First-principles data

amorphous indium zinc oxide with an atomic In:Zn ratio of 1:3, Zn atom (bonded to 4 O at 1.95 to 2.05 Å), quenched structure 2, no defects; r2SCAN with semicore states (remark: such values missed their lab check; a learned potential made the glass); nuclear quadrupole coupling constant C_Q of ⁶⁷Zn 20.3 MHz
amorphous In-Ga-Zn oxide (In:Ga:Zn = 1:3:6), Zn atom (bonded to 3 O and 1 H; to 4 O without the defect; 1.72 Å from the defect) at an O vacancy holding two H (charge 0; as two H on metals; the missing O was bonded to 1 Ga and 3 Zn; nearest metals Zn at 2.0 Å, Zn at 2.1 Å, Ga at 2.6 Å, Zn at 2.8 Å and Zn at 3.3 Å); HSE06 on r2SCAN geometries (remark: such values missed their lab check; a learned potential made the glass); nuclear quadrupole coupling constant C_Q of ⁶⁷Zn -20.0 MHz
underdense amorphous InGaZnO$_{4}$ of density 5.24 g/cm³, Zn atom (bonded to 4 O at 1.90 to 2.13 Å), quenched structure 6, no defects; LAK on r2SCAN geometries (remark: such values missed their lab check; a learned potential made the glass); nuclear quadrupole coupling constant C_Q of ⁶⁷Zn 27.0 MHz
amorphous InGaZnO_x (In/Ga/Zn molar ratio 3/2/1), Zn atom (bonded to 4 O and 1 H; to 5 O without the defect; 1.92 Å from the defect) at an O vacancy holding two H (charge +2; as one H on metal and a hydroxyl; the missing O was bonded to 2 In and 1 Zn; nearest metals In at 1.9 Å, Zn at 2.3 Å, In at 2.6 Å, Ga at 2.9 Å and Ga at 3.3 Å); LAK on r2SCAN geometries (remark: such values missed their lab check; a learned potential made the glass); nuclear quadrupole coupling constant C_Q of ⁶⁷Zn 23.3 MHz
amorphous InGaZnO_x (In/Ga/Zn molar ratio 3/1/2), Zn atom (bonded to 4 O at 1.87 to 2.05 Å), quenched structure 6, no defects; DFT-r2SCAN (remark: such values missed their lab check; a learned potential made the glass); nuclear quadrupole coupling constant C_Q of ⁶⁷Zn -25.6 MHz; electric-field-gradient (EFG) asymmetry η 0.83
amorphous In-Zn oxide (In:Zn = 5:1), Zn atom (bonded to 4 O; 3.99 Å from the defect) at an O vacancy (charge +2; the missing O was bonded to 4 In; nearest metals In at 2.1 Å, In at 2.2 Å, In at 2.4 Å, In at 2.8 Å and In at 3.6 Å); HSE06 on r2SCAN geometries (remark: such values missed their lab check; a learned potential made the glass); nuclear quadrupole coupling constant C_Q of ⁶⁷Zn -18.5 MHz
amorphous In-Ga-Zn oxide (In:Ga:Zn = 1:1:4), Zn atom (bonded to 4 O; 3.69 Å from the defect) at interstitial H (charge -1; as a hydroxyl; nearest metals Zn at 2.4 Å, Zn at 2.4 Å, Ga at 3.1 Å, In at 3.4 Å and Ga at 3.4 Å); DFT-r2SCAN (remark: such values missed their lab check; a learned potential made the glass; metals trap two of the electrons, and in HSE06 such forms are almost never as stable as charge +1); nuclear quadrupole coupling constant C_Q of ⁶⁷Zn -17.2 MHz; electric-field-gradient (EFG) asymmetry η 0.26
amorphous In-Zn oxide (In:Zn = 1:5), Zn atom (bonded to 4 O; 3.63 Å from the defect) at interstitial H (charge -1; as a hydroxyl; nearest metals Zn at 2.3 Å, Zn at 2.3 Å, Zn at 2.6 Å, Zn at 2.7 Å and Zn at 2.9 Å); LAK on r2SCAN geometries (remark: such values missed their lab check; a learned potential made the glass; it may ionize in a larger cell; metals trap two of the electrons, and in HSE06 such forms are almost never as stable as charge +1); nuclear quadrupole coupling constant C_Q of ⁶⁷Zn 19.7 MHz
amorphous InGaZnO_x (In/Ga/Zn molar ratio 1/1/2), Zn atom (bonded to 4 O; 3.95 Å from the defect) at interstitial H (charge -1; as H on metal; nearest metals In at 1.8 Å, In at 2.0 Å, In at 2.9 Å, Zn at 3.0 Å and Zn at 3.0 Å); LAK on r2SCAN geometries (remark: such values missed their lab check; a learned potential made the glass; usually not the lowest form at this charge; includes a lasting rearrangement of the glass); nuclear quadrupole coupling constant C_Q of ⁶⁷Zn -22.7 MHz
amorphous InGaZnO_x (In/Ga/Zn molar ratio 5/1/3), Zn atom (bonded to 4 O; 2.95 Å from the defect) at an O vacancy (charge 0; the missing O was bonded to 1 Ga and 2 Zn; nearest metals Ga at 1.6 Å, Zn at 1.7 Å, Zn at 1.7 Å, Zn at 3.0 Å and Zn at 3.2 Å); DFT-r2SCAN (remark: such values missed their lab check; a learned potential made the glass); nuclear quadrupole coupling constant C_Q of ⁶⁷Zn 24.0 MHz; electric-field-gradient (EFG) asymmetry η 0.32
amorphous InGaZnO_x (In/Ga/Zn molar ratio 2/1/3), Zn atom (bonded to 4 O; to 5 O without the defect; 2.39 Å from the defect) at an O vacancy (charge 0; the missing O was bonded to 1 In and 2 Zn; nearest metals In at 1.2 Å, Zn at 2.3 Å, Zn at 2.4 Å, In at 3.0 Å and Zn at 3.1 Å); HSE06 on r2SCAN geometries (remark: such values missed their lab check; a learned potential made the glass; includes a lasting rearrangement of the glass); nuclear quadrupole coupling constant C_Q of ⁶⁷Zn 49.9 MHz
amorphous gallium zinc oxide with an atomic Ga:Zn ratio of 1:2, Zn atom (bonded to 5 O; 2.64 Å from the defect) at interstitial H (charge +1; as a hydroxyl; nearest metals Ga at 2.4 Å, Zn at 2.5 Å, Zn at 2.6 Å, Ga at 2.8 Å and Zn at 3.1 Å); HSE06 on r2SCAN geometries (remark: such values missed their lab check; a learned potential made the glass); nuclear quadrupole coupling constant C_Q of ⁶⁷Zn 35.2 MHz
amorphous indium zinc oxide with an atomic In:Zn ratio of 1:2, Zn atom (bonded to 4 O at 1.90 to 2.10 Å), quenched structure 2, no defects; DFT-r2SCAN (remark: such values missed their lab check; a learned potential made the glass); nuclear quadrupole coupling constant C_Q of ⁶⁷Zn -17.8 MHz; electric-field-gradient (EFG) asymmetry η 0.84
amorphous InGaZnO_x (In/Ga/Zn molar ratio 4/2/3), Zn atom (bonded to 4 O; 2.60 Å from the defect) at interstitial H (charge -1; as a hydroxyl; nearest metals Zn at 2.3 Å, Ga at 2.3 Å, Zn at 2.6 Å, Zn at 2.7 Å and In at 2.7 Å); LAK on r2SCAN geometries (remark: such values missed their lab check; a learned potential made the glass; metals trap two of the electrons, and in HSE06 such forms are almost never as stable as charge +1); nuclear quadrupole coupling constant C_Q of ⁶⁷Zn -26.0 MHz
amorphous In-Ga-Zn oxide (In:Ga:Zn = 2:1:1), Zn atom (bonded to 6 O; to 4 O without the defect; 3.81 Å from the defect) at an O vacancy holding one H (charge +1; as H on metal; the missing O was bonded to 3 In and 1 Zn; nearest metals Zn at 1.9 Å, In at 2.2 Å, In at 2.4 Å, In at 2.6 Å and In at 3.5 Å); HSE06 on r2SCAN geometries (remark: such values missed their lab check; a learned potential made the glass); nuclear quadrupole coupling constant C_Q of ⁶⁷Zn 16.7 MHz
amorphous InGaZnO_x (In/Ga/Zn molar ratio 1/3/2), Zn atom (bonded to 4 O at 1.85 to 2.04 Å), quenched structure 4, no defects; DFT-r2SCAN (remark: such values missed their lab check; a learned potential made the glass; the sign means little, as η is near 1); nuclear quadrupole coupling constant C_Q of ⁶⁷Zn -29.1 MHz; electric-field-gradient (EFG) asymmetry η 0.95
amorphous indium zinc oxide with an atomic In:Zn ratio of 1:1, Zn atom (bonded to 4 O; 2.23 Å from the defect) at an O vacancy (charge +2; the missing O was bonded to 1 In and 3 Zn; nearest metals Zn at 1.9 Å, In at 2.1 Å, Zn at 2.2 Å, Zn at 3.1 Å and Zn at 3.2 Å); DFT-r2SCAN (remark: such values missed their lab check; a learned potential made the glass); nuclear quadrupole coupling constant C_Q of ⁶⁷Zn 31.2 MHz; electric-field-gradient (EFG) asymmetry η 0.45
amorphous Ga-Zn oxide (Ga:Zn = 1:5), Zn atom (bonded to 4 O at 1.93 to 1.97 Å), defect-free, quenched sample 2; HSE06 on r2SCAN geometries (remark: such values missed their lab check; a learned potential made the glass); nuclear quadrupole coupling constant C_Q of ⁶⁷Zn -6.9 MHz
amorphous In-Ga-Zn oxide (In:Ga:Zn = 2:1:2), Zn atom (bonded to 4 O; 2.99 Å from the defect) at an O vacancy holding one H (charge -1; as H on metal; the missing O was bonded to 2 In and 2 Zn; nearest metals In at 2.2 Å, In at 2.2 Å, Zn at 2.5 Å, Zn at 2.9 Å and Zn at 3.0 Å); LAK on r2SCAN geometries (remark: such values missed their lab check; a learned potential made the glass; it may ionize in a larger cell; metals trap two of the electrons, and in HSE06 such forms are almost never as stable as charge +1; includes a lasting rearrangement of the glass); nuclear quadrupole coupling constant C_Q of ⁶⁷Zn 25.8 MHz
amorphous InGaZnO_x (In/Ga/Zn molar ratio 3/1/1), Zn atom (bonded to 4 O; 2.57 Å from the defect) at an O vacancy holding two H (charge +2; as one H on metal and a hydroxyl; the missing O was bonded to 3 In; nearest metals In at 1.8 Å, In at 2.5 Å, In at 2.7 Å, Zn at 3.3 Å and In at 3.5 Å); HSE06 on r2SCAN geometries (remark: such values missed their lab check; a learned potential made the glass); nuclear quadrupole coupling constant C_Q of ⁶⁷Zn 21.0 MHz
amorphous InGaZnO_x (In/Ga/Zn molar ratio 5/1/6), Zn atom (bonded to 4 O; 2.36 Å from the defect) at interstitial H (charge -1; as a hydroxyl; nearest metals Zn at 2.4 Å, Zn at 2.5 Å, In at 2.6 Å, In at 2.6 Å and In at 3.1 Å); LAK on r2SCAN geometries (remark: such values missed their lab check; a learned potential made the glass; it may ionize in a larger cell; metals trap two of the electrons, and in HSE06 such forms are almost never as stable as charge +1; includes a lasting rearrangement of the glass); nuclear quadrupole coupling constant C_Q of ⁶⁷Zn -27.9 MHz
amorphous InGaZnO_x (In/Ga/Zn molar ratio 4/1/1), Zn atom (bonded to 4 O at 1.96 to 2.10 Å), quenched structure 2, no defects; HSE06 on r2SCAN geometries (remark: such values missed their lab check; a learned potential made the glass); nuclear quadrupole coupling constant C_Q of ⁶⁷Zn 46.8 MHz